Calculated properties

r2SCAN+rVV10 shifted to the HSE06 gap gives BaPbBr4 [P4/mmm] an energy at which direct absorption first reaches 1 per micrometre of 3.78 eV, a theoretical absorption edge offset above Eg of 0.26 eV, an energy at which direct absorption first reaches 10 per micrometre of 4.77 eV, a direct contribution to the absorption coefficient at 589 nm of 0.00 per μm and an ideal solar cell efficiency for a 0.5 μm thick absorber with direct absorption only of 0.3 %.
r2SCAN+rVV10 predicts that Tl2TmYSe4 [P2/m] has an out-of-plane hole effective mass (⊥ ab) of 0.16 m0, an effective hole mass parallel to a of 0.46 m0 and a hole effective mass along [010] of 0.46 m0.
r2SCAN gives tetragonal Ca2Pt4ZnGa3 [P-4m2, #115] a Ca 3d partial density of states at the Fermi level per eV per Ca atom of 0.31, a Pt 5d partial density of states at the Fermi level per eV per Pt atom of 0.18, a Zn 3d partial density of states at the Fermi level per eV per Zn atom of 0.009, a Ga 4s partial density of states at the Fermi level per eV per Ga atom of 0.071 and a Ga 4p partial density of states at the Fermi level per eV per Ga atom of 0.42.
r2SCAN predicts that orthorhombic Sc3NiCu2 [Cmmm, #65] has a nearest-neighbour Sc–Ni distance of 2.73 Å and a nearest-neighbour Sc–Cu distance of 2.77 Å.